DFT results

Within r2SCAN, a V_Si^{×} center (site 2 of 2) in LuSi2NbO8 in I-4 (48-atom supercell, referenced to the pure elements) is found to have a formation enthalpy of 13.9 eV.
Within LDA, a neutral N interstitial in CaY2SnN in P4/mmm (30-atom cell, from the pure elements) (remark: doubtful: it includes the strain energy of another functional's geometry) is found to have a formation enthalpy of -2.2 eV.
A V_Fr^{×} center in FrRb3Se2 in P-4m2 (24-atom supercell, referenced to the pure elements) was studied in HSE06 (remark: doubtful: it includes the strain energy of another functional's geometry), where its formation enthalpy equals 2.7 eV.
Within PBEsol, a V_Te^{×} center in YAsTe in P4/nmm (48-atom supercell, referenced to the pure elements) is found to have a formation enthalpy of 1.6 eV.
Within r2SCAN+SOC, a neutral Ba vacancy in BaSrZn2 in R3m (28-atom cell, from the pure elements) is found to have a formation enthalpy of 1.6 eV.
Within PBEsol, a W_Nb^{×} center in NbWRuCo5 in Pmm2 (32-atom supercell, referenced to the pure elements) is found to have a formation enthalpy of 0.5 eV.
A V_Se^{×} center (8-fold site) in CsCu4Se3 in P4/mmm (32-atom supercell, referenced to the pure elements) was studied in r2SCAN, where its formation enthalpy equals 1.5 eV.
A Pt_Ge^{×} center (7-fold site) in Y2PtAl6Ge4 in R-3m (52-atom supercell, referenced to the pure elements) was studied in HSE06 (remark: doubtful: it includes the strain energy of another functional's geometry), where its formation enthalpy equals -1.2 eV.
Within PET-OMat-S (machine-learned potential), a V_Ni^{×} center (next to 3 Ge, 5 Ni, 3 Ru and 3 Si) in Ru2Ni5Ge2Si2 in P3m1 (33-atom supercell, referenced to the pure elements) is found to have a formation enthalpy of 1.2 eV.
Within BEEF-vdW, a Sn_As^{×} center (site 1 of 2) in Sn2AsTe in P-3m1 (36-atom supercell, referenced to the pure elements) (remark: doubtful: it includes the strain energy of another functional's geometry) is found to have a formation enthalpy of 0.4 eV.
Within PBEsol, a C_i^{×} center in YSc3C2S2 in P3m1 (32-atom supercell, referenced to the pure elements) is found to have a formation enthalpy of 1.3 eV.
A neutral S vacancy (3-fold site) in CaHf4S8 in R-3m (26-atom cell, from the pure elements) was studied in HSE06 (remark: doubtful: it includes the strain energy of another functional's geometry), where its formation enthalpy equals 4.3 eV.
Within PBEsol, a V_Si^{×} center in SrPd4Si in Pmma (24-atom supercell, referenced to the pure elements) is found to have a formation enthalpy of 2.9 eV.
Within vdW-DF-C09, a La_Al^{×} center in LaPd4ZnAl2 in R-3m (32-atom supercell, referenced to the pure elements) (remark: doubtful: it includes the strain energy of another functional's geometry) is found to have a formation enthalpy of 0.9 eV.
Within HSE06, a neutral N vacancy in Ca3FeN3 in P63/m (28-atom cell, from the pure elements) (remark: doubtful: it includes the strain energy of another functional's geometry) is found to have a formation enthalpy of 1.3 eV.
A V_Rb^{×} center (12-fold site) in Rb3CrH6 in Fm-3m (40-atom supercell, referenced to the pure elements) was studied in PBEsol, where its formation enthalpy equals 2.5 eV.
Within LDA, a neutral Ba vacancy in BaMg2S3 in Immm (30-atom cell, from the pure elements) (remark: doubtful: it includes the strain energy of another functional's geometry) is found to have a formation enthalpy of 7.2 eV.
An Y_Rh^{×} center (9-fold site) in Y3Rh4In7 in P-1 (28-atom supercell, referenced to the pure elements) was studied in PBEsol, where its formation enthalpy equals 1.7 eV.
Within r2SCAN, a V_Bi^{×} center in ScPb2BiO6 in P2_1/c (40-atom supercell, referenced to the pure elements) is found to have a formation enthalpy of 5.9 eV.
Within vdW-DF3-opt2, a Cu_i^{×} center in Si11C in P-4m2 (48-atom supercell, Si-rich conditions) (remark: doubtful: it includes the strain energy of another functional's geometry) is found to have a formation enthalpy of 1.6 eV.
Within HSE06, a neutral Ni vacancy (site 2 of 3) in Y2Ni4CuAs3 in P-4m2 (30-atom cell, from the pure elements) (remark: doubtful: it includes the strain energy of another functional's geometry) is found to have a formation enthalpy of 0.8 eV.
A neutral Cu vacancy in KCuS in P63/mmc (24-atom cell, from the pure elements) was studied in PBEsol, where its formation enthalpy equals 0.1 eV.
Within OFR2, an Al_Pt^{×} center in CoPt2Al4 in R-3m (28-atom supercell, referenced to the pure elements) (remark: doubtful: it includes the strain energy of another functional's geometry) is found to have a formation enthalpy of 3.4 eV.
Within r2SCAN+D3(BJ)-ATM, a neutral P vacancy (site 2 of 8) in GaAl7P8 in P3m1 (48-atom cell, from the pure elements) is found to have a formation enthalpy of 4.6 eV.